When CaMg2Bi2 (space group P-3m1) is calculated with DFT-r2SCAN, the ρ is 5.59 g/cc, the E_compound − E_competing phases is -92 meV/atom and the atomisation energy per atom is 2.72 eV atom⁻¹. In the lab, it shows a density of 5.8 g/cm³ (Al2CaSi2 type, direct density measurement).

When Sc4Ga2O (space group Fd-3m) is calculated with DFT-r2SCAN, the ρ is 4.61 g/cc, the E_compound − E_competing phases is 68 meV/atom, the atomisation energy per atom is 4.84 eV atom⁻¹ and the total density of states (TDOS) at EF is 0.36 per eV per atom.

We ran DFT-r2SCAN on Ba2ZnGe2O7 (space group P-421m) and found that its ρ is 5.09 g/cc, its E_compound − E_competing phases is -22 meV/atom and its atomisation energy per atom is 5.15 eV atom⁻¹.

We ran r²SCAN+rVV10 on LiNdCl4 (space group I41/a) and found that its ρ is 3.44 g/cc and its E_compound − E_competing phases is 19 meV/atom.

We ran DFT-r2SCAN on Y8C5 (space group C2/m) and found that its ρ is 4.71 g/cc and its atomisation energy per atom is 5.84 eV atom⁻¹.

We ran DFT-r2SCAN on Zr3NbO (space group P4/mbm) and found that its ρ is 7.08 g/cc, its atomisation energy per atom is 6.41 eV atom⁻¹ and its total density of states (TDOS) at EF is 0.719 per eV per atom.

We ran DFT-r2SCAN on CoIn8 (space group P-62m) and found that its ρ is 7.69 g/cc, its atomisation energy per atom is 2.62 eV atom⁻¹ and its total density of states (TDOS) at EF is 0.39 per eV per atom.

When W3MoS8 (space group P-6m2) is calculated with rev-vdW-DF2, the ρ is 6.95 g/cc and the E_compound − E_competing phases is 0 meV/atom.

We ran DFT-r2SCAN on Mg3Al14O24 (space group Cm) and found that its ρ is 3.61 g/cc, its E_compound − E_competing phases is 21 meV/atom and its atomisation energy per atom is 6.27 eV atom⁻¹.

We ran r²SCAN+U on Cu5Cr2O10 (space group P-1) and found that its ρ is 4.80 g/cc and its E_compound − E_competing phases is 71 meV/atom.

When alpha-Mg3Bi2 (space group P-3m1) is calculated with optB86b-vdW, the ρ is 5.82 g/cc, the E_compound − E_competing phases is -47 meV/atom and the total density of states (TDOS) at EF is 0.04 per eV per atom. Measurements on Mg3Bi2 (P-3m1) find a density of 5.945 g/cm³ (298 K).

When double perovskite Ba2YSbO6 (space group Fm-3m) is calculated with DFT-r2SCAN, the ρ is 6.42 g/cc, the E_compound − E_competing phases is -109 meV/atom and the atomisation energy per atom is 5.71 eV atom⁻¹.

When Li7Cu2N3 (space group R-3m) is calculated with r²SCAN+rVV10, the ρ is 2.84 g/cc, the E_compound − E_competing phases is 12 meV/atom and the atomisation energy per atom is 3.24 eV atom⁻¹.

When Hf3GeC (space group Cmcm) is calculated with DFT-r2SCAN, the ρ is 12.34 g/cc, the E_compound − E_competing phases is 6 meV/atom, the atomisation energy per atom is 6.98 eV atom⁻¹ and the total density of states (TDOS) at EF is 0.45 per eV per atom.

We ran DFT-r2SCAN on Ta8InC4 (space group C2/m) and found that its ρ is 14.35 g/cc, its E_compound − E_competing phases is 99 meV/atom, its atomisation energy per atom is 7.97 eV atom⁻¹ and its total density of states (TDOS) at EF is 0.42 per eV per atom.

We ran r²SCAN+rVV10 on barium squarate (space group I4/mcm) and found that its ρ is 3.35 g/cc, its E_compound − E_competing phases is 327 meV/atom and its atomisation energy per atom is 6.23 eV atom⁻¹.

We ran DFT-r2SCAN on Mn3Co4Ge (space group I4/mmm) and found that its ρ is 8.56 g/cc, its E_compound − E_competing phases is 36 meV/atom, its atomisation energy per atom is 4.24 eV atom⁻¹ and its total density of states (TDOS) at EF is 0.62 per eV per atom.

When Ti3Ta2C4 (space group P-3m1) is calculated with DFT-r2SCAN, the ρ is 8.98 g/cc, the E_compound − E_competing phases is 10 meV/atom, the atomisation energy per atom is 7.62 eV atom⁻¹ and the total density of states (TDOS) at EF is 0.20 per eV per atom.

We ran r²SCAN+rVV10 on InAl2P3 (space group Cc) and found that its ρ is 3.30 g/cc, its E_compound − E_competing phases is 3 meV/atom and its atomisation energy per atom is 4.06 eV atom⁻¹.

We ran DFT-r2SCAN on Ti2InN MAX phase and found that its ρ is 6.47 g/cc, its E_compound − E_competing phases is -53 meV/atom and its total density of states (TDOS) at EF is 0.56 per eV per atom. In the lab, it shows a density of 6.54 g/cm³ (hexagonal, X-ray density).

We ran r²SCAN+U+rVV10 on Ge2Te3 (space group P-31m) and found that its ρ is 5.95 g/cc, its E_compound − E_competing phases is 19 meV/atom and its total density of states (TDOS) at EF is 0.39 per eV per atom.

We ran DFT-PBEsol on Ca3Ni2Sn7 (space group Cmmm) and found that its ρ is 6.28 g/cc and its total density of states (TDOS) at EF is 0.51 per eV per atom.

We ran DFT-r2SCAN on B2 MnNi and found that its ρ is 7.57 g/cc, its E_compound − E_competing phases is -65 meV/atom, its atomisation energy per atom is 4.22 eV atom⁻¹ and its total density of states (TDOS) at EF is 0.49 per eV per atom.

We ran DFT-PBEsol on BaZn2O3 (space group Immm) and found that its ρ is 6.69 g/cc and its E_compound − E_competing phases is 21 meV/atom.